Computed values

formula & space group & functional & result \\
\hline
Mo3WIr2Cu2 & C222 & MACE-MPA-0 (machine-learned potential) & cell volume per atom 14.4 Å3/atom \\
Ba2SrAl2As4 & C2/m, no. 12 & r²SCAN & cell volume per atom 28.4 Å3/atom \\
Rb2SeI4 & I4/mmm, no. 139 & r²SCAN & density 3.792 g/cc; average distance from each atom to its closest neighbor 3.106 Å; a-axis lattice constant 8.292 Å; unit cell dimension c 9.651 Å; mean distance d_avg of the 8 nearest atoms from the Rb site 3.798 Å \\
ScSb2S4Br & C2/m & BEEF-vdW & conduction-band effective mass 0.45 m0 \\